Li$_2$TaNbO$_6$ in R$\bar{3}$ by hybrid DFT (HSE06) → calculated smallest direct gap 4.303 eV
orthorhombic tridymite (SiO$_2$) in C222$_1$, +4.5% uniaxial strain along [010] by revPBE → electron effective mass 0.56 electron masses; vs measured: SiO2 (amorphous): electron mass 0.5 m_e (film, tunnelling effective mass, thermally grown thin oxide, Fowler-Nordheim tunnelling)
InP in P63mc, on the lattice of InAs by PET-OMAD-S+D3(BJ) (machine-learned potential) → shear modulus (Hill average) 29.57 GPa, Young's modulus (Hill average) 71.78 GPa, elastic constant C11 84.15 GPa, elastic constant C12 25.95 GPa, elastic constant C13 15.93 GPa, elastic constant C33 92.03 GPa; vs measured: unstrained InP (F-43m): Young's modulus 89 GPa; unstrained InP (zincblende, F-43m): shear modulus 36.5 GPa (isotropic polycrystal average)
gamma TiAl, +2% uniaxial strain along [100], other dimensions held by DFT (PBEsol) → lowest optical phonon at the zone centre (negative if imaginary) 264.9 cm⁻¹